GGA-PBE run on monoclinic AlGa2ScN4 (Pm), uniaxial strain ε = +1% along [010] finished: electron effective mass = 0.27 m_0
GLLB-SC run on trigonal Bi4CdTe7 (P-3m1) finished: electron effective mass = 0.16 m_0
GGA-PBE run on orthorhombic TiSrO3 (Imma) finished: electron effective mass = 0.61 m_0; vs lab value: TiSrO3 (phase not stated): electron mass 5 m_e (1.4e+20 carriers per cm³, 0.3 to 4 K, density-of-states, all ellipsoids, n-type, electronic heat capacity)
r²SCAN run on CdZnS2 (R3m), -2.4% uniaxial strain along [0001], other dimensions held finished: electron effective mass = 0.18 m_0